DFT-HSE06 run on hafnium oxide in Pca2_1, No. 29, Y–C complex (YHf–CO), charge 0, spin 1/2, on the O site with 4 Hf at a mean 2.18 Å, about C1 symmetry, nucleus: O with 2 Hf at 1.99 to 2.11 Å and 1 Y at 2.26 Å, 2.62 Å from the atom with the most spin (remark: the electron may be partly the host's own) finished: spin-up minus spin-down p occupation in the atom's PAW sphere = 0.025 electrons
DFT-HSE06 run on wurtzite gallium nitride, F–Zn complex (F_i–Zn_Ga), charge -1, spin 1/2, about Cs symmetry, nucleus: N with 3 Ga at 1.89 to 1.94 Å, with the most spin finished: spin-up minus spin-down p occupation in the atom's PAW sphere = 0.540 electrons
DFT-HSE06 run on wurtzite ZnO in P63mc, Ag on Zn's site next to Sn on Zn's site, charge +2, spin 1/2, about C1 symmetry, nucleus: O with 2 Zn at 1.95 to 1.99 Å, 1 Ag at 2.08 Å and 1 Sn at 2.15 Å, 2.08 Å from the atom with the most spin finished: spin-up minus spin-down p occupation in the atom's PAW sphere = 0.071 electrons
DFT-HSE06 run on wurtzite aluminum nitride in P6_3mc, No. 186, vacancy–Hf complex (VAl–HfAl), charge +1, spin 3/2, about Cs symmetry, nucleus: N with 3 Al at 1.89 to 1.94 Å, 3.54 Å from the atom with the most spin (remark: the ground state is unsure) finished: spin-up minus spin-down p occupation in the atom's PAW sphere = 0.510 electrons
DFT-HSE06 run on sapphire (alumina), Ga–C complex (GaAl–CO), charge +3, spin 1/2, about C1 symmetry, nucleus: O with 4 Al at 1.85 to 2.01 Å, 2.49 Å from the atom with the most spin finished: spin-up minus spin-down p occupation in the atom's PAW sphere = 0.033 electrons
DFT-HSE06 run on beta-silicon nitride, vanadium on the Si site, charge -1, spin 1, about Cs symmetry, nucleus: N with 2 Si at 1.68 Å and 1 V at 1.88 Å, 1.88 Å from the atom with the most spin finished: spin-up minus spin-down p occupation in the atom's PAW sphere = -0.014 electrons
DFT-HSE06 run on baddeleyite (zirconia), Ni on the Zr site (NiZr), charge +1, spin 1/2, about C1 symmetry, nucleus: O with 1 Ni at 1.87 Å and 3 Zr at 2.19 to 2.32 Å, 3.8 Å from the atom with the most spin (remark: a lower, rearranged state exists) finished: spin-up minus spin-down p occupation in the atom's PAW sphere = -0.010 electrons
DFT-HSE06 run on cubic yttrium oxide in Ia-3, No. 206, Si–Ge complex (SiY–GeY), charge +1, spin 1/2, on the Y site with 6 O at a mean 2.28 Å and the Y site with 6 O at a mean 2.28 Å, about C1 symmetry, nucleus: O with 1 Ge at 1.85 Å and 3 Y at 2.36 to 2.48 Å, 1.85 Å from the atom with the most spin (remark: this charge is never the stable one) finished: spin-up minus spin-down p occupation in the atom's PAW sphere = 0.043 electrons
DFT-HSE06 run on rocksalt magnesium oxide, vacancy–Ti complex (VO–TiMg), charge -1, spin 3/2, about C4v symmetry, nucleus: O with 6 Mg at 2.06 to 2.15 Å, 3.57 Å from the atom with the most spin, mean of 4 alike finished: spin-up minus spin-down p occupation in the atom's PAW sphere = 0.011 electrons
DFT-HSE06 run on h-BN in P63/mmc, Al on B's site next to a vacancy of N, at the measured lattice, charge 0, spin 1/2, about C2 symmetry, nucleus: N with 3 B at 1.43 to 1.47 Å, 1.43 Å from the atom with the most spin, mean of 2 alike finished: spin-up minus spin-down p occupation in the atom's PAW sphere = 0.018 electrons
DFT-HSE06 run on beta-gallium oxide, Ag on the Ga site (AgGa), charge -1, spin 1/2, on the Ga site with 6 O at a mean 2.00 Å, about C1 symmetry, nucleus: O with 2 Ga at 1.80 Å and 1 Ag at 2.08 Å, 2.08 Å from the atom with the most spin finished: spin-up minus spin-down p occupation in the atom's PAW sphere = 0.078 electrons
DFT-HSE06 run on rutile titanium dioxide in P4_2/mnm, No. 136, Pd on the Ti site (PdTi), charge +2, spin 1, about Cs symmetry, nucleus: O with 3 Ti at 1.93 to 2.10 Å, 2.69 Å from the atom with the most spin (remark: a lower, rearranged state exists) finished: spin-up minus spin-down p occupation in the atom's PAW sphere = 0.064 electrons